N3Sc2Y, (110)-oriented film, thickness ≈ 9 Å, indexed as {100} in the underlying cubic cell, In substituted for the outermost Y
functional: r2SCAN0
calculated minimum vertical band gap: 2.483 eV

GeO6Si2 (C2)
functional: MACE-MPA-0 (machine-learned potential)
mean atomic volume: 13.6 Å³/atom